Calculated properties

| compound | case | method | remark | excess specific resistance relative to the clean boundary [fΩ m²] | resistance-area product [fΩ m²] | mean electron reflection probability [%] | areal Landauer conductance [×10¹⁵ S/m²] |
|---|---|---|---|---|---|---|---|
| Cl substituting for Ru at the Σ7 (321)[-111] symmetric tilt grain boundary in CsCl-type RuAl | 3.0 solute atoms per nm² | PBEsol + Landauer transport | the same calculation in r2SCAN missed its lab check on pure metals' clean boundaries; the solute changed the boundary's structure; may not be converged | 0.88 | 1.95 | 72.7 | 0.3730 |
| Cl at the Σ7 (321)[-111] symmetric tilt grain boundary in bcc Mo | interstitial, 2.69 solute atoms per nm² | PBEsol + Landauer transport | the same calculation in r2SCAN missed its lab check on pure metals' clean boundaries; may not be converged | 0.328 | 1.07 | 56.8 | 0.5323 |